Calculated properties

solid Fe(C14H14O) (C14H14O has SMILES CC(CC([O-])=C1C=CC=C1)c1cc[cH-]c1), crystal of discrete molecules, P212121, 4 f.u. per primitive cell by rev-vdW-DF2 => mean Fe-C bond length 2.037 angstrom, shortest non-bonded O...H distance between molecules 2.36 angstrom, shortest non-bonded C...H distance between molecules 2.71 angstrom, minimum intermolecular C–C distance 3.41 angstrom, shortest non-bonded Fe...C distance between molecules 4.10 angstrom